Within PBEsol+D3(BJ), a sheet of 3R-GaSe (3L) (remark: doubtful) is found to have an ionization potential (IP) of 5.1 eV. In experiments on GaSe (phase not stated), the ionisation energy is 5.4 eV.
the (0001) hexagonal Sn surface in P63/mmc, #194 (7.5 Å layer with hydrogen surface passivation) was studied in PBEsol, where its slab thickness between the outermost non-H nuclei equals 4.590 angstrom and its closest contact distance among atoms other than hydrogen equals 2.804 angstrom.